Formula & Space group & System & Functional & Remark & Result \\
\hline
W5Mo7(100) & C2/m & 13.3 Å film & HSE06 hybrid DFT & doubtful & DOS within ~0.2 eV of EF 0.468 states/eV per atom \\
In5SnSe6 & Cm & far pair & HSE06 hybrid DFT & doubtful: the average over energy may be far from the value at the Fermi level itself, and can even change the other way & DOS within ~0.4 eV of EF 0.109 states/eV per atom \\
Sc5IrIn4 & P4/mmm & - & DFT (PBEsol) & - & elastic stiffness c33 113.7 GPa; elastic stiffness c44 65.09 GPa; largest local magnetic moment (spin contribution) 0.352 μ_B; ν_VRH 0.281; longitudinal sound velocity vl (polycrystalline) 4.454 km/s; transverse elastic wave velocity in the polycrystal 2.456 km/s \\
MgSc3In(001) & Cmcm & 4.6 Å film & r2SCAN meta-GGA & - & surface energy 1.17 J m⁻² \\